Simulation summary

r2SCAN meta-GGA predicts that the F interstitial adjacent to Si on the Hf site (Fᵢ–Si_Hf) in monoclinic HfO₂ (q = -1) (remark: such values missed their lab check) has an initial-state O 1s core-level binding energy shift relative to the pristine crystal, averaged over 2 atoms at 2.0 Å from the defect center (lower value of 2 inequivalent site types at that distance) of 0.73 eV, an O 1s BE(defective) − BE(pristine), initial state only, single atom, higher-valued of 2 kinds of site at 2.0 Å from the defect centre of 0.78 eV, an O 1s XPS binding energy shift from the pristine host (initial-state approximation, one atom 2.6 Å away from the defect center) of -0.99 eV, an initial-state O 1s core-level binding-energy shift relative to the perfect crystal (single atom 2.7 Å from the defect center, lower value of the 2 inequivalent sites at that distance) of -1.05 eV, a mean O 1s BE shift vs. defect-free bulk in the initial-state approximation (2 atoms 2.7 Å from the defect centre, higher-valued of 2 groups at this distance) of -0.94 eV and an initial-state O 1s core-level binding-energy shift relative to the perfect crystal (single atom 3.7 Å from the defect center, lower value of the 2 inequivalent sites at that distance) of -0.38 eV.
r2SCAN meta-GGA predicts that S on the O site adjacent to Al on the Si site (S_O–Al_Si) in low quartz (SiO₂) (q = -1) (remark: such values missed their lab check) has an initial-state O 1s core-level binding-energy shift relative to the perfect crystal (single atom 2.2 Å from the defect center, lower value of the 2 inequivalent sites at that distance) of -2.09 eV, an O 1s BE(defective) − BE(pristine), initial state only, single atom, higher-valued of 2 kinds of site at 2.2 Å from the defect centre of -2.01 eV, an O 1s XPS binding energy shift from the pristine host (initial-state approximation, one atom 2.4 Å away from the defect center) of -1.94 eV, a Si 2p XPS binding energy shift from the pristine host (initial-state approximation, one atom 2.6 Å away from the defect center) of -1.13 eV, a Si 2p XPS binding energy shift from the pristine host (initial-state approximation, one atom 3.1 Å away from the defect center) of -1.23 eV and an O 1s XPS binding energy shift from the pristine host (initial-state approximation, one atom 3.2 Å away from the defect center) of -0.91 eV.
r2SCAN meta-GGA gives S on the O site (S_O) in ZnGaInO₄ (space group P2/m, no. 10) (row-ordered Ga/Zn, charge state 0, at the O site coordinated to 1 Ga (1.94 Å) and 3 In (2.21–2.23 Å)) (remark: such values missed their lab check) an O 1s XPS binding energy shift from the pristine host (initial-state approximation, one atom 5.2 Å away from the defect center) of -0.17 eV, an O 1s binding-energy shift from the defect-free crystal in the initial-state approximation (average of 3 atoms 5.3 Å from the defect center) of -0.16 eV and an O 1s XPS binding energy shift from the pristine host (initial-state approximation, one atom 5.4 Å away from the defect center) of -0.14 eV.
r2SCAN meta-GGA gives Cl on O's site next to a vacancy of O in alpha-Al2O3 (space group R-3c) (charge +1) (remark: such values missed their lab check) an O 1s XPS binding energy shift from the pristine host (initial-state approximation, one atom 3.5 Å away from the defect center) of 0.53 eV, an O 1s XPS binding energy shift from the pristine host (initial-state approximation, one atom 3.6 Å away from the defect center) of 0.41 eV, an O 1s XPS binding energy shift from the pristine host (initial-state approximation, one atom 4.0 Å away from the defect center) of 0.44 eV and an O 1s XPS binding energy shift from the pristine host (initial-state approximation, one atom 4.1 Å away from the defect center) of 0.64 eV.
r2SCAN meta-GGA gives an O vacancy defect adjacent to Ga on the Zr site (Vac_O–Ga_Zr) in m-ZrO₂ (net charge -1, at the O lattice position having 3 Zr atoms 2.05 to 2.16 Å away) (remark: such values missed their lab check) an O 1s XPS binding energy shift from the pristine host (initial-state approximation, one atom 2.3 Å away from the defect center) of -0.16 eV, an initial-state O 1s core-level binding-energy shift relative to the perfect crystal (single atom 2.4 Å from the defect center, lower value of the 2 inequivalent sites at that distance) of -0.37 eV, an O 1s BE(defective) − BE(pristine), initial state only, single atom, higher-valued of 2 kinds of site at 2.4 Å from the defect centre of -0.17 eV, an O 1s XPS binding energy shift from the pristine host (initial-state approximation, one atom 2.7 Å away from the defect center) of 0.04 eV, an O 1s XPS binding energy shift from the pristine host (initial-state approximation, one atom 2.9 Å away from the defect center) of -0.51 eV and an initial-state O 1s core-level binding-energy shift relative to the perfect crystal (single atom 3.0 Å from the defect center, lower value of the 2 inequivalent sites at that distance) of 0.00 eV.